DFT results

## surface step AlH(CH3)2I* + TiI3* → Al(CH3)2I* + TiHI3* on the aluminum-terminated (110) face of Al3Ti
harmonic transition-state theory on r2SCAN+rVV10//rev-vdW-DF2 results
remark: the same calculation in rev-vdW-DF2 missed its lab check on barriers; an adsorbate has partly split; the saddle is only one stage's, and another may be higher; the barrier may be far too high, as the path may not begin at the reactant's lowest pose; DFT didn't follow the whole path
log10 of the reverse rate constant in s⁻¹ at 300 °C, per site at unit coverages: 8.0

## InGaZnO4 (amorphous, low density, 4.75 g/cm³), In atom (bonded to 5 O; 3.85 Å from the defect) at an O vacancy holding one H (charge +1; as H on metal; the missing O was bonded to 2 Ga and 1 Zn; nearest metals Zn at 2.0 Å, Ga at 2.5 Å, Ga at 3.3 Å, In at 3.6 Å and In at 3.7 Å)
HSE06 on r2SCAN geometries results
remark: such values missed their lab check, which had only other elements; a learned potential made the glass; includes a lasting rearrangement of the glass
C_Q (e²qQ/h) of ¹¹⁵In: 224 MHz

## amorphous In-Ga oxide (In:Ga = 1:1), O atom (bonded to 1 In and 2 Ga; 3.76 Å from the defect) at interstitial H (charge -1; as a hydroxyl; nearest metals Ga at 2.4 Å, Ga at 2.5 Å, In at 2.7 Å, In at 2.7 Å and Ga at 2.7 Å)
HSE06 on r2SCAN geometries results
remark: such values missed their lab check; a learned potential made the glass; metals trap two of the electrons, and in HSE06 such forms are almost never as stable as charge +1; includes a lasting rearrangement of the glass
¹⁷O quadrupole coupling C_Q (eQV_zz/h): 6.65 MHz

## gas-phase reaction ZrBr4 + H2S → ZrBr3(SH) + HBr
ωB97M(2)//PBE0-D3(BJ) results
remark: not checked against measurements
heat of reaction at 298 K (ΔH, negative if exothermic): 67.5 kJ mol⁻¹

## charge-compensated Zn-doped tetragonal Hf0.5Zr0.5O2 (P42/nmc) with Zn on 3.12% of cation sites and vacancies on 1.56% of O sites, epitaxially strained to the (001) plane of the polar phase at -2% biaxial strain, in its own lowest-energy orientation, single Zr16Hf15ZnO63 SQS
HSE06 on r2SCAN+rVV10 geometries results
remark: not checked against measurements
calculated band-gap energy (counting any defect levels): 5.63 eV

## LuNiPb (P-62m), r2SCAN structure
LAK results
average Fermi velocity: 5.23 ×10⁵ m/s

## GeSi3 (P-4m2), Te-for-Ge substitution (TeGe), chemically ordered alloy
DFT-r2SCAN results
remark: may be far off, from a poor partition
Bader charge on Te for defect charge state q = +2: -0.64 e
Bader charge on Te for defect charge state q = +1: -0.53 e
Bader charge on Te for defect charge state q = 0: -0.52 e

## charge-compensated In-doped tetragonal ZrO2 (P42/nmc) with In on 6.25% of cation sites and vacancies on 1.56% of O sites, epitaxially strained to the (111) plane of the polar phase at +2% biaxial strain, in its own lowest-energy orientation, single Zr30In2O63 SQS
DFT-PBEsol results
remark: not checked against measurements; the tetragonal cell is distorted, and is tetragonal only on average
average ion-clamped dielectric constant ε∞: 5.44